First-principles data

## amorphous InGaZnO4 of low density (4.75 g/cm³), Ga atom (bonded to 4 O; 2.35 Å from the defect) at interstitial H (charge +1; as a hydroxyl; nearest metals Ga at 2.3 Å, Ga at 2.6 Å, In at 2.7 Å, Ga at 2.9 Å and Ga at 3.1 Å)
HSE06 on r2SCAN geometries results
remark: such values missed their lab check; a learned potential made the glass; includes a lasting rearrangement of the glass
gallium-71 quadrupolar coupling C_Q: 16.9 MHz

## Al (space group Fm-3m, cubic), step edge parallel to [010] between (100) terraces, vicinal model: unreconstructed (301), single-height steps, terrace width = 6.0 Å
r2SCAN+rVV10 on rescaled PBEsol geometries results
remark: this method missed its lab check
E_step per period along the step: 250 meV
formation energy per unit length of step edge: 62.8 meV/Å

## amorphous Si3N4 with 4.3 NH2 and 4.3 NH per nm², reaction [C2H3O2]* + Mo(NtBu)2(NMe2)2 → NMe2* + [C2H3O2]Mo(NtBu)2(NMe2) (Mo(NtBu)2(NMe2)2 = bis(tert-butylimido)bis(dimethylamido)molybdenum) at a full inhibitor layer of acetic acid (bound by AcOH + NH2* → C2H3O2* + NH3; 4.3 per nm²), 1.16 nm² cell, gas at 10 Pa
transition-state theory on HSE06-D3(BJ)//r2SCAN+rVV10 results
remark: not checked against measurements; an unconfirmed saddle; crowded by its periodic images; its edge-sharing tetrahedra may be unusually reactive; one patch of a glass that a learned potential made; other bonds change too; the slab has a lower form; with estimated vibrations
log10 of the site-normalized net reaction rate in s⁻¹ at 150 °C, with competing channels neglected: -25.1
log10 of the site-normalized net reaction rate in s⁻¹ at 250 °C, with competing channels neglected: -21.3
log10 of the site-normalized net reaction rate in s⁻¹ at 350 °C, with competing channels neglected: -18.7

## gaseous BrNO, name: nitrosyl bromide
ωB97M-V//ωB97X-D3(BJ) results
Br 4p contribution to the orbital from which the electron is removed in vertical ionisation: 70 %
O 2p contribution to the orbital from which the electron is removed in vertical ionisation: 13 %
N 2p contribution to the orbital from which the electron is removed in vertical ionisation: 12 %
r_rms of the orbital vacated on vertical ionisation: 1.6 Å

## antiparallel bilayer of H-WTe2 on H-MoTe2 with its upper layer shifted 5/6 of the cell's long diagonal from AbA AcA stacking, sites lettered from the bottom, anions in capitals, strained to a common lattice, AbA BaB is at 1/3
r2SCAN+rVV10 results
remark: not checked against measurements
total energy referenced to the AbA BaB-stacked structure: 68.21 meV per unit cell
vdW gap d_vdW (atomic plane to atomic plane): 4.005 Å
electrostatic potential difference (vacuum above minus vacuum below): 24.2 mV

## gaseous SnMe2(iPr)⁻, singlet, anion of: isopropyldimethyltin
ωB97X-D3(BJ) results
shortest Sn–C bond length (central atom to ligand): 2.230 Å
longest Sn–C distance from the central atom to a ligand: 2.240 Å
θ(C–Sn–C): 93 deg

## gaseous GeO(OH), name: hydroxooxogermanium
ωB97M-V//ωB97X-D3(BJ) results
remark: not checked against measurements; spin-contaminated
first vertical ionization energy: 10.55 eV

## polar orthorhombic (Pca21) ZrO2 with Er on 6.25% of the cation sites and compensating vacancies on 1.56% of the O sites, stress-free, one quasi-random Zr30Er2O63 cell, single domain, axis 1 the long one and 3 along the polarization as counted from fluorite
HSE06 results
remark: not checked against measurements
elastic stiffness coefficient c44 (Voigt notation): 83 GPa
elastic stiffness coefficient c55 (Voigt notation): 70 GPa
elastic stiffness coefficient c66 (Voigt notation): 107 GPa

## free-standing (001) slab of tetragonal (P42/nmc) ZrO2 with 6 cation layers, hkl in the 3.6 × 3.6 × 5.2 Å cell setting, O → 2 F substitution at a coverage of 2 per 26 Å² on each surface
one-shot HSE06 on r2SCAN+rVV10 orbitals and geometries results
remark: not checked against measurements; it may have no barrier to the lower form; only metastable; the k-mesh can miss a band edge
bulk-referenced EA on the higher-vacuum-level side of the slab: 3.64 eV
depth of the bulk conduction band minimum below vacuum on the lower-vacuum-level side: 3.62 eV

## gaseous WHCl3, name: trichlorohydridotungsten
ωB97M-V//ωB97X-D3(BJ) results
GS spin multiplicity: 3

## SiO2 on Si(001) under 1.5% biaxial tension, Si atom (bonded to 3 Si at 2.31 to 2.40 Å; 0.0 Å from the defect's centre; 0.7 Å into the Si from the interface) at a Si dangling bond (backed by three Si, a centre of the Pb family) (charge -1; 0.7 Å into the Si from the interface) in a stack
PBEsol ΔSCF on HSE06 geometries results
remark: atoms' shifts narrowly missed their lab check; one small model of the interface; the frozen core made Si's shifts 12% too large in test molecules
Si 2p core-level shift (CLS) referenced to the same atom in the defect-free cell: -1.33 eV
Si 2p binding-energy shift excluding final-state screening, vs. the same atom with no defect: -1.09 eV
final-state component of the Si 2p CLS vs. the same atom in the defect-free cell: -0.24 eV

## C diffusion along the bcc Mo Σ5[001](310) STGB
RPBE results
remark: the same calculation in r2SCAN missed its lab check
interstitial C migration energy along [001]: 1.52 eV
interstitial C migration energy along [1-30]: 1.52 eV

## hydroxylated monoclinic HfO2(-111), with 2.3 terminal OH and 2.3 bridging OH per nm², band of the skeletal bend at C bonded to two C and N (mixed with the skeletal bend at CH bonded to two C; skeletal bend at Hf bonded to N and six O; the 3rd highest in wavenumber of 4 such; one mode per cell) at the reacting site after the step OH* + aniline → NHPh* + H2O, 1.3 nm² cell
PBEsol results
remark: such values missed their lab check in r2SCAN+rVV10; the product may have lower forms
harmonic wavenumber: 475 cm-1

## (100) face of β-ZrF4, reaction Zr* + 4 F* + 2 Hhfac(g) → Zr vacancy + ZrF2(hfac)2(g) + 2 HF(g) at a top Zr atom (originally bonded to 6 F), lateral cell area of 1.54 nm²
r2SCAN+rVV10 results
remark: this method missed its lab check on which materials etch
ΔE_rxn per atom removed (overall reaction): 3.03 eV

## bare TiN(100), reaction Ru(C6H6)(chd) → Ru(chd)* + C6H6* (Ru(C6H6)(chd) = (benzene)(1,3-cyclohexadiene)ruthenium) at a full inhibitor layer of acetylacetone (enol) (bound by Hacac → C5H7O2* + ½ H2; 3.4 per nm²), less one molecule per cell,, 1.78 nm² cell, gas at 10 Pa
transition-state theory on rev-vdW-DF2//r2SCAN+rVV10 results
remark: not checked against measurements; from a constrained structure, not a true saddle; its electronic state is in doubt; with estimated vibrations
activation energy of the reaction from the adsorbed state, from the local Arrhenius slope at 250 °C: 1.67 eV
log10(k/s⁻¹) from the adsorbed state at 250 °C: -3.0
log10 of forward reaction events per site per second at 250 °C, disregarding the reverse reaction: -12.9

## niobium silicide NbSi2 (space group P6_222, hexagonal), niobium-site titanium
RPBE results
remark: not checked against measurements
formation energy above that of the most favorable Ti site, at the Nb-rich extreme where the formation energy of a native defect falls to zero: 0.94 eV
formation energy above that of the most favorable Ti site, at the Si-rich extreme where the formation energy of a native defect falls to zero: 0.00 eV
relative formation energy of Ti (most stable site = 0) at chemical potentials midway between the two limits: 0.00 eV

## gallium phosphide GaP (space group F-43m, cubic), Zn_Ga at the (111) CTB, polar rotation twin boundary, defect charge -1, with respect to the same defect in the bulk on the lower-energy side
HSE06 on r2SCAN geometries (VASP) results
remark: not checked against measurements; uncertain by about 0.005 eV from the potential step across the fault
site energy at 1.2 Å from the fault center toward the anion face (hexagonal stacking): -0.003 eV
site energy ΔE in a cubic stacking environment, 2.0 Å from the centre of the planar defect towards the cation-terminated face: 0.008 eV
site energy ΔE in a cubic stacking environment, 5.1 Å from the centre of the planar defect towards the cation-terminated face: 0.001 eV

## fcc Cu Σ11 (113)[1-10] symmetric tilt grain boundary containing W solute, A = 0.85 nm² per solute
r2SCAN results
remark: only its sign was checked against measurements
Rice-Wang change in cleavage work per impurity atom (negative when embrittling), impurity left in place on cleavage: 1.33 eV
change in work of separation per area, solute retained at the site exposed by cleavage: 0.25 J/m2

## the gas-phase ion-pair formation e⁻ + GaMe(O2CH) → GaMe⁺ + O2CH⁻ + e⁻
r2SCAN-D4//ωB97X-D3(BJ) results
remark: not checked against measurements
thermodynamic threshold (T = 0 K): 7.64 eV

## gas-phase ion-pair formation e⁻ + GaMeEt → GaEt⁺ + CH3⁻ + e⁻
ωB97M-V//ωB97X-D3(BJ) results
remark: not checked against measurements
thermodynamic threshold (T = 0 K): 8.75 eV

## SiOₓ glass (x = 1.5, simulated as Si44O66), reaction Si-Si + NH3 → Si-NH2 + H-Si of one molecule with one Si-Si bond, single site chosen for a low-energy TS: bond length 2.42 Å, Si under attack bound to 2 O and 2 Si, departing Si bound to 2 O and 2 Si with angles of 101°, 105° and 125° to that bond
transition-state theory on r2SCAN+rVV10 results
remark: not checked against measurements; the glass is a bond-switching model; other bonds change too; the search may have missed a lower form; no tunnelling or back reaction
decadic logarithm of the rate in s⁻¹, normalised per bond, with the dissolved molecules in equilibrium with 1 bar of gas at 400 °C: -8.9
decadic logarithm of the rate in s⁻¹, normalised per bond, with the dissolved molecules in equilibrium with 1 bar of gas at 900 °C: -3.0

## (101)-oriented α-cristobalite SiO2 with a single-silanol surface concentration of 4.9 × 10¹⁴ cm⁻², C atom (in C8H19HfN2; bonded to H, N, C and Hf) of the adsorbed product of the step O-Hf(NEt2)3* → O-Hf(NEt2)(NEtCHMe)* + HNEt2 (earlier: Hf(NEt2)4 binds at O-H and loses NEt2 as HNEt2), adsorbed at a surface density of 0.61 × 10¹⁴ per cm²
HSE06 ΔSCF on r2SCAN+rVV10 geometries results
remark: not checked against measurements; the product may have lower forms
core-level C 1s binding-energy shift (relative to C bonded to 2 H, N and C in gaseous Hf(NEt2)4): -1.80 eV

## indium phosphide InP, phosphorus-site hydrogen, neutral charge state, relaxed off-site H, interstitial-vacancy-like configuration
HSE06 results
on-site force constant of H along the softest direction: 1.3 eV/Å²
H self-force constant in the principal direction of intermediate stiffness: 1.6 eV/Å²
on-site IFC of H (stiffest axis): 3.5 eV/Å²

## the reaction CH3OH* → CH3O* + H* on Pt(111)
harmonic transition-state theory on optB88-vdW//rev-vdW-DF2 results
remark: the same calculation in rev-vdW-DF2 missed its lab check on barriers
log10 k_fwd (s⁻¹) at 200 °C: 4.9
log10 k_fwd (s⁻¹) at 300 °C: 6.2
log10 k_fwd (s⁻¹) at 400 °C: 7.0
300 °C reverse rate constant per site at unit coverages, log10(k/s⁻¹): 10.9
log₁₀ of the surface reaction probability per collision from the gas phase at 300 °C: -4.9